Calculations on trigonal LaRhIrO6 (P-31c, #163) with r²SCAN shifted to the HSE06 gap yield a long-wavelength limit of the optical refractive index n_∞ of 3.31, an electronic part of the relative permittivity (ε_el) of 11.0, a refractive index at a wavelength of 589 nm of 1.08, a birefringence in the long-wavelength limit of 0.767, a birefringence value (Δn) at λ = 589 nm of 1.240 and a photon energy hν at the 1 per micron onset of direct absorption of 1.21 eV.